First-principles data

## ReFe2Ni [#123], 2.5 GPa
r²SCAN results
lowest optical phonon at the zone centre (negative if imaginary): 163.7 cm⁻¹